Relaxed structures from a DFT study of an O vacancy near the interface of HfO2 on GaN(0001)

They can include metastable forms and reference structures, such as a clean host or a free molecule. Learned potentials proposed many of the starting structures, and made any amorphous part.

A periodic cell (Ga75H4Hf36N75O72, charge +2), relaxed in r2SCAN:
262
Lattice="11.4785 0 0 -0.4415 11.47 0 0.3635 -0.1144 23.3649" pbc="T T T"
N 6.674 0.391 0.076
N 8.91 2.575 0.055
N 5.738 3.311 0.064
N 2.531 3.938 0.099
N 10.947 4.699 0.122
N 4.872 6.322 0.057
N 1.781 6.987 0.075
N 10.198 7.85 0.086
N 0.957 10.22 0.088
N 0.528 1.552 0.167
N 6.949 8.597 0.182
N 4.123 9.299 0.182
N 7.98 5.597 0.256
N 9.288 10.898 0.32
N 3.637 0.932 0.377
Ga 4.337 4.513 0.717
Ga 0.518 8.397 0.693
Ga 8.76 9.058 0.731
Ga 8.44 0.815 0.776
Ga 10.704 2.885 0.815
Ga 7.5 3.756 0.782
Ga 1.23 5.233 0.789
Ga 9.803 6.076 0.822
Ga 5.803 10.047 0.83
Ga 2.759 10.554 0.768
Ga 5.356 1.577 0.901
Ga 2.211 2.162 0.891
Ga 6.606 6.826 0.933
Ga 3.498 7.546 0.858
Ga -0.379 11.353 0.986
N 8.447 0.746 2.743
N 7.553 3.794 2.746
N 4.426 4.549 2.706
N 1.338 5.296 2.748
N 0.491 8.37 2.69
N 8.856 9.117 2.72
N 5.358 1.518 2.82
N 2.247 2.234 2.825
N 10.656 2.985 2.777
N 9.758 6.082 2.77
N 6.642 6.833 2.834
N 3.556 7.589 2.783
N 5.802 9.954 2.783
N 2.707 10.639 2.754
N 11.083 11.394 2.878
Ga 6.695 0.249 3.432
Ga 3.587 0.956 3.413
Ga 8.883 2.517 3.409
Ga 5.779 3.315 3.402
Ga 2.678 4.037 3.4
Ga 11.066 4.784 3.411
Ga 8.001 5.569 3.425
Ga 4.868 6.31 3.421
Ga 1.776 7.084 3.392
Ga 10.203 7.876 3.378
Ga 7.106 8.644 3.41
Ga 4.037 9.39 3.394
Ga 0.96 10.118 3.424
Ga 9.287 10.897 3.413
Ga 0.484 1.729 3.463
N 10.21 7.88 5.35
N 6.702 0.232 5.375
N 3.6 0.983 5.364
N 0.492 1.755 5.404
N 8.897 2.523 5.372
N 5.805 3.304 5.355
N 2.704 4.056 5.362
N 11.085 4.812 5.376
N 8.009 5.586 5.377
N 4.905 6.343 5.369
N 1.808 7.105 5.354
N 7.126 8.639 5.367
N 4.044 9.393 5.353
N 0.946 10.152 5.379
N 9.32 10.923 5.367
Ga 8.463 0.739 6.019
Ga 5.374 1.508 5.977
Ga 2.271 2.261 5.984
Ga 10.655 3.037 6.038
Ga 7.575 3.8 6.001
Ga 4.476 4.562 5.996
Ga 1.374 5.326 6.003
Ga 9.774 6.103 6.013
Ga 6.676 6.861 6.005
Ga 3.577 7.619 5.992
Ga 0.489 8.374 6.012
Ga 8.889 9.148 6.019
Ga 5.806 9.915 5.998
Ga 2.72 10.666 5.989
Ga 11.089 11.432 6.003
N 5.406 1.507 7.927
N 2.289 2.273 7.936
N 4.508 4.57 7.948
N 2.73 10.682 7.939
N 11.544 -0.007 7.966
N 8.485 0.745 7.976
N 10.681 3.055 8.018
N 7.604 3.808 7.957
N 1.39 5.34 7.976
N 9.78 6.117 7.987
N 6.687 6.874 7.973
N 3.586 7.63 7.959
N 0.493 8.388 7.974
N 8.903 9.173 7.982
N 5.817 9.922 7.954
Ga 3.637 1.007 8.528
Ga 2.739 4.055 8.537
Ga 6.72 0.228 8.59
Ga 0.542 1.763 8.606
Ga 8.905 2.523 8.61
Ga 5.84 3.285 8.558
Ga 11.103 4.858 8.633
Ga 8.011 5.596 8.601
Ga 4.915 6.362 8.588
Ga 1.826 7.13 8.601
Ga 10.204 7.902 8.645
Ga 7.14 8.665 8.618
Ga 4.056 9.415 8.578
Ga 0.955 10.187 8.552
Ga 9.356 10.947 8.65
N 6.759 0.223 10.549
N 3.681 1.023 10.46
N 5.879 3.281 10.507
N 2.784 4.058 10.482
N 4.056 9.431 10.542
N 0.969 10.207 10.491
N 0.589 1.79 10.607
N 8.925 2.526 10.593
N 7.998 5.602 10.569
N 4.894 6.372 10.565
N 1.813 7.138 10.598
N 10.199 7.93 10.621
N 7.14 8.686 10.576
N 9.387 10.973 10.63
N 11.119 4.891 10.653
Ga 5.439 1.504 11.144
Ga 2.412 2.287 11.112
Ga 10.699 3.069 11.112
Ga 4.549 4.543 11.095
Ga 1.481 5.3 11.117
Ga 6.681 6.914 11.136
Ga 0.489 8.473 11.132
Ga 2.735 10.732 11.066
Ga 11.608 -0.021 11.221
Ga 8.484 0.741 11.236
Ga 7.607 3.808 11.168
Ga 3.582 7.676 11.179
Ga 5.803 9.95 11.209
Ga 9.727 6.163 11.271
Ga 8.88 9.2 11.347
O 4.812 4.222 12.938
H 8.757 9.361 12.907
O 2.583 11.016 12.866
O 5.48 1.271 12.95
O 2.614 2.4 13.015
O 10.676 2.924 12.98
O 2.054 5.277 12.952
O 6.396 6.931 12.988
O 0.654 8.649 13.02
O 0.418 0.021 13.089
O 7.706 3.796 13.105
O 9.283 6.341 13.061
O 3.393 7.912 13.078
O 5.725 9.916 13.094
O 8.391 0.799 13.204
Hf 0.744 1.855 13.887
Hf 1.553 7.067 13.886
Hf 6.374 5.134 14.048
Hf 4.008 0.834 14.12
Hf 9.01 2.584 14.173
Hf 5.125 8.052 14.185
Hf 3.312 4.324 14.291
Hf 1.316 10.216 14.358
Hf 6.917 10.987 14.457
O 4.643 6.069 14.612
O 11.438 6.085 14.73
Hf 9.42 6.262 14.948
O 6.824 8.965 15.013
O 1.97 0.804 15.128
O 10.608 1.618 15.194
O 1.493 3.362 15.152
O 3.22 10.48 15.167
O 4.039 2.522 15.428
O 5.776 0.405 15.487
O 9.584 4.228 15.495
O 2.377 5.881 15.467
O 7.447 6.212 15.512
O 1.528 8.293 15.495
O 6.082 4.09 15.758
O -0.125 10.196 15.797
O 7.977 2.061 15.853
O 8.494 10.752 15.863
Hf 0.662 4.859 16.232
O 9.663 7.949 16.172
O 4.338 8.417 16.15
Hf 10.662 0.205 16.641
Hf 5.955 2.231 16.7
Hf 7.841 8.892 16.717
Hf 2.53 2.169 16.95
Hf 3.024 7.184 16.941
Hf 4.288 10.493 16.891
Hf -0.049 8.611 17.138
O 6.245 10.06 17.243
O 4.594 5.815 17.25
Hf 9.078 3.23 17.369
O 2.295 4.258 17.372
Hf 6.62 5.392 17.386
O 0.764 1.362 17.471
O 0.35 6.491 17.497
O 3.453 0.483 17.692
O 11.145 3.885 17.691
O 7.177 3.388 17.896
O 1.895 8.804 17.905
O 4.387 2.84 18.05
O 8.869 5.312 17.962
O 7.133 7.347 17.96
O 9.79 1.434 18.097
O 5.914 0.771 18.245
O 10.586 10.18 18.183
O 8.159 9.621 18.731
Hf 3.736 4.731 18.775
O 4.355 9.762 18.832
Hf 10.576 5.572 18.992
O 2.998 6.708 18.992
Hf 11.53 2.296 19.191
O 10.085 7.566 19.195
Hf 6.311 10.571 19.244
O 2.189 2.63 19.348
O 5.778 5.008 19.288
Hf 4.187 1.199 19.618
O 9.934 3.589 19.677
Hf 2.769 8.949 19.706
Hf 7.916 7.673 19.805
Hf 9.6 10.573 19.95
O 11.397 0.62 20.291
O 2.31 10.762 20.334
O 8.265 0.234 20.433
O 1.249 5.086 20.482
O 6.389 8.893 20.458
O 5.45 2.558 20.64
O 5.612 0.105 20.739
O 1.202 7.861 20.758
O 3.776 4.72 20.935
O 9.991 5.854 21.047
O 3.896 7.878 21.102
O 8.969 8.888 21.085
Hf 6.062 4.456 21.175
O 6.945 6.453 21.158
O 11.14 9.896 21.188
O 11.65 2.887 21.288
O 7.824 3.449 21.274
Hf 2.49 6.425 21.329
Hf 10.727 7.89 21.33
O 2.901 1.49 21.399
Hf 2.111 3.337 21.436
Hf 6.981 1.391 21.527
Hf 1.411 -0.042 21.647
Hf 9.909 3.863 21.71
Hf 5.686 7.98 22.089
H 8.231 5.724 22.631
H 3.974 0.92 22.725
H 9.744 10.775 22.672

A periodic cell (Ga75H4Hf36N75O72, charge +2), relaxed in r2SCAN:
262
Lattice="11.4785 0 0 -0.4415 11.47 0 0.3635 -0.1144 23.3649" pbc="T T T"
N 10.259 7.919 0.041
N 6.709 0.472 0.082
N 0.598 1.72 0.101
N 8.913 2.683 0.071
N 5.709 3.463 0.131
N 4.86 6.457 0.098
N 7.031 8.677 0.098
N 4.169 9.393 0.108
N 0.983 10.331 0.105
N 2.567 4.066 0.204
N 11.011 4.807 0.199
N 3.644 1.051 0.287
N 8.008 5.671 0.267
N 1.868 7.121 0.288
N 9.334 11.012 0.293
Ga 0.531 8.511 0.72
Ga 8.85 9.136 0.689
Ga 2.808 10.651 0.721
Ga 8.478 0.914 0.783
Ga 10.707 3.013 0.799
Ga 7.503 3.846 0.81
Ga 4.353 4.667 0.81
Ga 9.838 6.171 0.819
Ga 5.844 10.104 0.786
Ga 5.371 1.686 0.866
Ga 2.255 2.265 0.94
Ga 1.253 5.342 0.905
Ga 6.631 6.918 0.911
Ga 3.616 7.713 0.94
Ga 0.107 0.031 0.953
N 8.473 0.813 2.737
N 0.516 8.453 2.714
N 8.893 9.188 2.688
N 5.839 10.014 2.747
N 2.753 10.717 2.719
N 0.08 0.014 2.846
N 5.382 1.581 2.789
N 10.683 3.048 2.777
N 7.573 3.858 2.763
N 4.452 4.634 2.772
N 1.371 5.37 2.832
N 9.779 6.155 2.777
N 6.671 6.909 2.817
N 3.608 7.685 2.849
N 2.286 2.299 2.85
Ga 6.72 0.307 3.412
Ga 3.627 1.014 3.422
Ga 8.91 2.579 3.41
Ga 5.802 3.37 3.415
Ga 2.71 4.103 3.449
Ga 11.079 4.849 3.42
Ga 8.024 5.638 3.421
Ga 1.815 7.171 3.41
Ga 10.228 7.945 3.378
Ga 7.144 8.713 3.393
Ga 4.081 9.481 3.415
Ga 0.997 10.203 3.404
Ga 9.323 10.963 3.388
Ga 0.508 1.803 3.469
Ga 4.912 6.391 3.46
N 10.232 7.92 5.343
N 9.347 10.96 5.345
N 6.723 0.262 5.362
N 3.635 1.016 5.369
N 0.524 1.792 5.401
N 8.92 2.554 5.368
N 5.826 3.325 5.362
N 2.735 4.084 5.397
N 11.108 4.845 5.378
N 8.025 5.62 5.372
N 4.938 6.377 5.398
N 1.844 7.145 5.368
N 7.148 8.677 5.35
N 4.079 9.441 5.368
N 0.985 10.202 5.362
Ga 11.556 -0.003 5.987
Ga 8.483 0.767 6.01
Ga 5.405 1.531 5.997
Ga 2.302 2.283 5.998
Ga 10.679 3.066 6.026
Ga 7.595 3.828 5.995
Ga 4.511 4.589 6.017
Ga 1.398 5.36 6
Ga 9.794 6.134 5.995
Ga 6.707 6.9 6.014
Ga 3.612 7.66 6.003
Ga 0.518 8.416 5.986
Ga 8.906 9.184 6.001
Ga 5.841 9.948 6.015
Ga 2.755 10.703 6.004
N 11.564 -0.003 7.944
N 5.433 1.497 7.949
N 2.316 2.258 7.948
N 7.615 3.8 7.945
N 0.523 8.396 7.938
N 8.494 0.745 7.97
N 10.703 3.051 7.992
N 4.542 4.559 7.967
N 1.415 5.336 7.968
N 9.797 6.114 7.957
N 6.709 6.879 7.976
N 3.621 7.636 7.967
N 8.905 9.175 7.957
N 5.848 9.915 7.975
N 2.771 10.687 7.956
Ga 2.765 4.045 8.53
Ga 0.981 10.191 8.517
Ga 6.741 0.213 8.621
Ga 3.669 1.006 8.566
Ga 0.555 1.764 8.597
Ga 8.93 2.527 8.589
Ga 5.87 3.267 8.591
Ga 11.116 4.849 8.597
Ga 8.027 5.584 8.574
Ga 4.941 6.355 8.599
Ga 1.852 7.131 8.57
Ga 10.225 7.907 8.577
Ga 4.091 9.409 8.611
Ga 9.372 10.939 8.617
Ga 7.164 8.65 8.65
N 0.993 10.187 10.444
N 3.712 1 10.513
N 2.798 4.016 10.469
N 8.018 5.545 10.521
N 10.224 7.912 10.52
N 6.779 0.163 10.593
N 0.587 1.766 10.595
N 8.953 2.511 10.553
N 5.906 3.22 10.558
N 11.12 4.853 10.601
N 4.913 6.325 10.569
N 1.83 7.108 10.553
N 7.164 8.613 10.629
N 4.092 9.392 10.591
N 9.397 10.931 10.582
Ga 1.475 5.266 11.038
Ga 0.503 8.443 11.037
Ga 2.4 2.255 11.123
Ga 10.704 3.048 11.128
Ga 4.559 4.496 11.094
Ga 2.745 10.692 11.061
Ga 8.533 0.731 11.188
Ga 5.472 1.44 11.226
Ga 7.649 3.773 11.183
Ga 9.749 6.15 11.156
Ga 6.715 6.813 11.166
Ga 3.585 7.618 11.196
Ga 11.17 11.411 11.154
Ga 8.933 9.152 11.329
Ga 5.846 9.876 11.29
O 2.496 10.943 12.849
O 4.703 4.068 12.941
O 1.861 5.176 12.881
O 9.263 6.483 12.884
O 0.575 8.591 12.919
H 8.942 9.271 12.891
O 2.505 2.332 13.026
O 10.646 2.911 13.012
O 6.375 6.579 13
O -0.097 11.397 13.021
O 8.459 0.882 13.081
O 5.549 1.008 13.064
O 7.733 3.748 13.11
O 3.389 7.724 13.079
O 5.858 9.751 13.243
Hf 1.283 6.94 13.826
Hf 0.612 1.706 13.902
Hf 6.262 4.835 14.134
Hf 5.14 7.836 14.148
Hf 3.89 0.657 14.179
Hf 3.128 4.173 14.217
Hf 9.04 2.613 14.302
Hf 1.139 10.112 14.307
Hf 6.727 11.398 14.288
O 4.613 5.929 14.724
O 11.08 6.126 14.735
Hf 9.002 6.84 14.727
O 7.243 8.067 14.997
O 1.898 0.744 15.141
O 10.491 1.305 15.143
O 1.33 3.265 15.15
O 3 10.321 15.132
O 2.2 5.745 15.244
O 3.973 2.414 15.34
O 7.484 1.78 15.355
O 1.359 8.252 15.371
O 7.718 5.534 15.508
O 5.494 0.195 15.581
O 8.18 10.679 15.609
O 9.843 3.817 15.826
O 11.205 10.194 15.771
O 5.765 3.991 15.91
O 4.289 8.226 15.976
Hf 0.329 4.749 16.079
O 9.662 7.992 16.407
Hf 10.238 -0.037 16.654
Hf 5.856 2.055 16.669
Hf 2.489 2.103 16.847
Hf 2.973 6.888 16.773
Hf 7.691 8.857 16.75
Hf 4.037 10.172 16.854
O 0.799 6.505 17.137
Hf 0.047 8.556 17.122
O 2.313 4.229 17.238
O 6.024 9.814 17.215
Hf 6.554 5.262 17.43
O 4.541 5.844 17.464
O 3.495 0.372 17.595
O 7.208 3.22 17.669
O 2.307 8.79 17.714
O 0.933 1.515 17.795
Hf 9.143 3.495 17.82
O 9.878 1.541 17.925
O 7.124 7.291 17.946
O 11.152 4.276 18.003
O 4.116 2.622 18.227
O 8.328 10.244 18.244
O 10.819 10.188 18.209
O 6.077 0.816 18.353
O 8.423 5.31 18.504
Hf 3.68 4.536 18.851
O 2.623 6.454 19.012
O 4.346 10.001 18.972
Hf 0.724 5.707 19.057
O 11.362 7.56 19.129
Hf 6.419 10.504 19.182
Hf 11.483 2.344 19.331
O 5.712 4.697 19.307
Hf 4.298 0.834 19.569
O 1.716 3.786 19.628
Hf 2.819 8.907 19.681
O 9.676 3.213 19.778
Hf 8.074 6.923 19.792
Hf 9.689 10.482 19.854
O 9.252 8.484 20.324
O 6.681 8.755 20.286
O 2.364 10.759 20.329
O 11.362 0.626 20.387
O 8.373 0.085 20.479
O 5.766 -0.092 20.79
O 5.366 2.333 20.8
O 4.111 7.81 20.872
O 2.64 1.642 21
O 3.663 4.74 21.035
O 9.664 5.95 20.962
O 0.912 5.829 21.136
O 1.59 8.215 21.143
O 6.799 6.274 21.208
Hf 10.992 7.738 21.213
O 11.513 3.092 21.338
O 7.717 3.368 21.319
Hf 5.912 4.231 21.277
O 11.087 9.832 21.258
Hf 7.08 1.252 21.494
Hf 1.405 -0.103 21.597
Hf 9.73 3.966 21.641
Hf 1.978 3.387 21.663
Hf 2.697 6.586 21.682
Hf 5.852 8.034 21.933
H 4.016 1.063 22.639
H 8.246 5.789 22.642
H 9.774 10.925 22.643

A periodic cell (Ga75H4Hf36N75O72, charge +2), relaxed in r2SCAN:
262
Lattice="11.4785 0 0 -0.4415 11.47 0 0.3635 -0.1144 23.3649" pbc="T T T"
N 8.917 2.655 0.044
N 6.717 0.431 0.065
N 0.612 1.677 0.098
N 5.747 3.402 0.081
N 10.989 4.785 0.122
N 4.902 6.378 0.119
N 1.823 7.043 0.114
N 10.253 7.895 0.065
N 4.154 9.339 0.146
N 0.992 10.285 0.091
N 2.571 3.978 0.203
N 8.028 5.639 0.23
N 7.001 8.628 0.153
N 3.661 0.993 0.322
N 9.333 10.973 0.292
Ga 0.551 8.459 0.701
Ga 8.815 9.109 0.691
Ga 2.806 10.604 0.742
Ga 8.478 0.879 0.773
Ga 10.717 2.968 0.781
Ga 7.512 3.815 0.798
Ga 4.361 4.591 0.77
Ga 1.273 5.296 0.838
Ga 9.839 6.148 0.834
Ga 5.837 10.065 0.801
Ga 5.387 1.639 0.863
Ga 6.643 6.874 0.943
Ga 3.546 7.609 0.871
Ga -0.331 11.452 0.941
Ga 2.269 2.209 0.96
N 8.474 0.792 2.731
N 4.453 4.593 2.746
N 0.518 8.418 2.694
N 8.889 9.162 2.693
N 2.743 10.685 2.732
N 0.077 -0.014 2.837
N 5.384 1.558 2.789
N 10.684 3.03 2.755
N 7.576 3.838 2.752
N 1.363 5.343 2.782
N 9.78 6.126 2.774
N 6.675 6.875 2.841
N 3.584 7.636 2.798
N 5.832 9.989 2.76
N 2.279 2.265 2.866
Ga 6.72 0.285 3.412
Ga 3.627 0.985 3.424
Ga 8.911 2.559 3.406
Ga 5.804 3.347 3.411
Ga 2.705 4.08 3.427
Ga 11.086 4.825 3.419
Ga 8.026 5.61 3.437
Ga 4.898 6.357 3.437
Ga 1.805 7.135 3.405
Ga 10.227 7.923 3.378
Ga 7.142 8.689 3.401
Ga 4.068 9.433 3.392
Ga 0.987 10.172 3.405
Ga 9.32 10.939 3.389
Ga 0.5 1.775 3.47
N 10.226 7.904 5.347
N 4.065 9.42 5.35
N 9.342 10.948 5.347
N 6.721 0.255 5.357
N 3.626 1.004 5.368
N 0.507 1.783 5.404
N 8.917 2.549 5.367
N 5.825 3.323 5.359
N 2.722 4.08 5.381
N 11.101 4.835 5.38
N 8.027 5.61 5.383
N 4.928 6.37 5.381
N 1.828 7.132 5.363
N 7.147 8.666 5.359
N 0.966 10.183 5.363
Ga 11.548 -0.013 5.998
Ga 8.481 0.76 6.009
Ga 5.399 1.526 5.984
Ga 2.29 2.28 5.989
Ga 10.671 3.061 6.047
Ga 7.594 3.823 6.007
Ga 4.499 4.585 6.005
Ga 1.389 5.35 6.011
Ga 9.791 6.126 6.019
Ga 6.697 6.889 6.014
Ga 3.598 7.645 5.998
Ga 0.505 8.402 6.006
Ga 8.906 9.174 6.014
Ga 5.827 9.94 5.997
Ga 2.74 10.686 5.99
N 5.42 1.512 7.928
N 2.3 2.274 7.939
N 2.742 10.685 7.938
N 11.555 0.001 7.958
N 8.493 0.752 7.966
N 10.691 3.062 8.024
N 7.615 3.817 7.96
N 4.523 4.576 7.954
N 1.398 5.344 7.981
N 9.789 6.121 7.99
N 6.7 6.886 7.98
N 3.599 7.637 7.96
N 0.5 8.392 7.966
N 8.91 9.178 7.976
N 5.829 9.931 7.951
Ga 3.652 1.008 8.531
Ga 2.751 4.058 8.536
Ga 0.963 10.188 8.542
Ga 6.731 0.231 8.599
Ga 0.551 1.768 8.61
Ga 8.913 2.526 8.613
Ga 5.854 3.287 8.567
Ga 11.109 4.864 8.645
Ga 8.019 5.603 8.614
Ga 4.927 6.37 8.594
Ga 1.836 7.134 8.598
Ga 10.209 7.905 8.644
Ga 7.149 8.675 8.631
Ga 4.071 9.419 8.585
Ga 9.364 10.95 8.64
N 3.693 1.006 10.461
N 5.885 3.268 10.515
N 2.792 4.043 10.476
N 4.064 9.418 10.547
N 0.967 10.186 10.476
N 6.761 0.214 10.553
N 0.59 1.779 10.615
N 8.924 2.514 10.588
N 7.996 5.595 10.583
N 4.898 6.366 10.569
N 1.816 7.122 10.59
N 10.196 7.91 10.615
N 7.139 8.685 10.589
N 9.387 10.957 10.61
N 11.118 4.883 10.668
Ga 2.732 10.712 11.05
Ga 2.422 2.269 11.107
Ga 10.691 3.059 11.12
Ga 4.555 4.534 11.091
Ga 1.488 5.282 11.113
Ga 0.487 8.45 11.118
Ga 11.603 -0.045 11.199
Ga 8.491 0.721 11.236
Ga 5.447 1.491 11.166
Ga 7.612 3.796 11.181
Ga 6.68 6.914 11.153
Ga 3.579 7.664 11.183
Ga 9.72 6.156 11.295
Ga 5.804 9.95 11.252
Ga 8.887 9.19 11.351
O 2.523 10.96 12.845
O 4.822 4.197 12.928
O 2.065 5.233 12.942
H 8.81 9.317 12.908
O 5.474 1.23 12.975
O 2.612 2.338 13
O 10.636 2.888 12.984
O 6.374 6.925 13.003
O 0.612 8.582 13.006
O 0.374 -0.039 13.072
O 7.709 3.776 13.118
O 9.242 6.317 13.093
O 3.357 7.867 13.08
O 5.685 9.931 13.125
O 8.419 0.745 13.173
Hf 0.714 1.802 13.83
Hf 1.526 7.007 13.878
Hf 3.99 0.709 14.099
Hf 6.366 5.12 14.058
Hf 8.962 2.517 14.202
Hf 5.091 8.046 14.193
Hf 3.337 4.269 14.287
Hf 1.233 10.143 14.344
O 4.642 6.04 14.611
Hf 6.916 11.066 14.553
O 11.395 5.96 14.703
Hf 9.394 6.211 14.979
O 6.778 8.979 15.024
O 1.955 0.755 15.113
O 1.484 3.294 15.069
O 3.136 10.325 15.118
O 10.599 1.583 15.178
O 4.063 2.418 15.402
O 2.364 5.82 15.423
O 5.614 0.241 15.539
O 1.422 8.23 15.489
O 7.675 1.722 15.564
O 9.426 4.152 15.607
O 7.41 6.196 15.573
O 5.967 4.052 15.739
O 11.325 10.22 15.821
O 8.49 10.705 15.937
Hf 0.687 4.758 16.173
O 9.68 7.889 16.2
O 4.26 8.275 16.186
Hf 5.934 2.129 16.645
Hf 10.607 0.229 16.681
Hf 7.796 8.766 16.717
Hf 2.533 2.017 16.837
Hf 4.219 10.293 16.841
Hf 2.864 7.062 16.996
O 2.337 4.084 17.235
Hf -0.043 8.614 17.175
O 6.213 9.967 17.25
O 4.429 5.722 17.308
Hf 6.391 5.385 17.397
O 0.588 6.477 17.406
O 3.484 0.346 17.633
O 0.791 1.415 17.584
Hf 9.091 3.494 17.627
O 11.173 4.017 17.737
O 7.134 3.415 17.775
O 1.988 8.834 17.888
O 9.76 1.598 18.041
O 7.021 7.277 18.003
O 4.185 2.635 18.204
O 8.903 5.501 18.174
O 10.653 10.278 18.191
O 6.064 0.806 18.299
O 8.246 9.502 18.666
Hf 3.546 4.542 18.863
O 4.402 9.89 18.904
Hf 10.809 5.712 19.012
O 10.539 7.729 19.046
O 2.827 6.593 19.066
Hf 6.427 10.454 19.211
Hf 11.484 2.365 19.267
O 5.596 4.826 19.327
Hf 4.355 0.916 19.568
O 1.785 3.384 19.581
O 9.903 3.687 19.678
Hf 2.849 8.915 19.703
Hf 8.025 7.399 19.827
Hf 9.655 10.47 19.937
O 11.43 0.633 20.317
O 2.424 10.766 20.325
O 8.372 0.15 20.396
O 6.502 8.769 20.41
O 5.453 2.405 20.74
O 0.571 5.85 20.733
O 5.766 -0.042 20.77
O 9.552 6.074 20.855
O 3.468 4.702 21.018
O 1.409 8.208 20.951
O 9.063 8.72 20.968
O 3.971 7.782 21.058
O 2.815 1.542 21.155
O 7.816 3.415 21.235
Hf 6.029 4.314 21.217
O 6.842 6.332 21.151
O 11.126 9.878 21.233
Hf 10.883 7.802 21.293
O 11.487 2.994 21.358
Hf 2.427 6.492 21.376
Hf 7.082 1.293 21.492
Hf 1.012 11.35 21.582
Hf 1.988 3.229 21.652
Hf 9.816 4.029 21.708
Hf 5.735 7.949 22.045
H 8.218 5.805 22.622
H 9.782 10.868 22.644
H 4 1 22.674
